DFT results

cubic sodium tungsten bronze (NaWO3) by r²SCAN => least plasma energy over polarisations 5.40 eV, share of sunlight that a flat surface absorbs 22 %, plasmonic quality −ε1/ε2 at 633 nm 8.74, reflectance at 633 nm 91 %, transmittance of daylight through a film 10 nm thick 94 %, contrast of the reflectance between polarisations at 633 nm 0 points
Ca3SbF4 (space group P4/mmm) by r²SCAN+rVV10 => least plasma energy over polarisations 0.02 eV, share of sunlight that a flat surface absorbs 46 %, plasmonic quality −ε1/ε2 at 633 nm 1.55, reflectance at 633 nm 64 %
Pd3HgCd2 (space group P4/mmm, tetragonal), wavelength: 800, thickness: 10 by PBEsol => least plasma energy over polarisations 6.08 eV, reflectance at 800 nm 68 %, plasmonic quality −ε1/ε2 at 800 nm 0.81, lightness L* 78, redness a* 0.00, yellowness b* 4
CoSe2Cl2 (space group P2/m), wavelength: 2000, thickness: 10 by r²SCAN+rVV10 => least plasma energy over polarisations 0.13 eV, reflectance at 2000 nm 52 %, plasmonic quality −ε1/ε2 at 2000 nm 1.39, lightness L* 63, redness a* 1, yellowness b* 5
CaPtN (space group Amm2) by r²SCAN+rVV10 => least plasma energy over polarisations 0.79 eV, share of sunlight that a flat surface absorbs 52 %, plasmonic quality −ε1/ε2 at 633 nm 0.00, reflectance at 633 nm 49 %, contrast of the reflectance between polarisations at 633 nm 68 points
TaNF (space group Pmmn, orthorhombic) by r²SCAN+rVV10 => least plasma energy over polarisations 0.72 eV, share of sunlight that a flat surface absorbs 54 %, plasmonic quality −ε1/ε2 at 633 nm 2.48, reflectance at 633 nm 39 %
Zr2CuP2 (space group P6_3/mmc, hexagonal), wavelength: 633, thickness: 10 by PBEsol => least plasma energy over polarisations 4.46 eV, ratio of the second-greatest to the greatest of the three principal plasma energies 0.87, reflectance at 633 nm 50 %, plasmonic quality −ε1/ε2 at 633 nm 0.00, lightness L* 76, redness a* 0.00
NaBaCd4As4 (space group P2/m, monoclinic), wavelength: 1550, thickness: 10 by r²SCAN => least plasma energy over polarisations 1.61 eV, reflectance at 1550 nm 57 %, plasmonic quality −ε1/ε2 at 1550 nm 0.43, lightness L* 60, redness a* 1, yellowness b* -11
NaLi2Cu2S3 (space group R-3m, rhombohedral) by r²SCAN => least plasma energy over polarisations 0.73 eV, share of sunlight that a flat surface absorbs 65 %, ratio of the second-greatest to the greatest of the three principal plasma energies 1
Ac4BiSb3O4 (space group Pmm2, orthorhombic) by r²SCAN+rVV10 => least plasma energy over polarisations 0.71 eV, share of sunlight that a flat surface absorbs 39 %, plasmonic quality −ε1/ε2 at 633 nm 3.00, reflectance at 633 nm 67 %, transmittance of daylight through a film 10 nm thick 81 %, contrast of the reflectance between polarisations at 633 nm 68 points
HfTa15O35 (space group P1, triclinic), wavelength: 633, thickness: 10 by r²SCAN => least plasma energy over polarisations 0.02 eV, ratio of the second-greatest to the greatest of the three principal plasma energies 1, width of the clear window above the lowest plasmon 2.21 eV, reflectance at 633 nm 38 %, plasmonic quality −ε1/ε2 at 633 nm 0.00, lightness L* 48
ordered Ba0.5Sr0.5Cd (space group Fm-3m, cubic), wavelength: 633, thickness: 10 by PBE => least plasma energy over polarisations 3.89 eV, reflectance at 633 nm 62 %, plasmonic quality −ε1/ε2 at 633 nm 0.69, lightness L* 86, redness a* -11, yellowness b* 11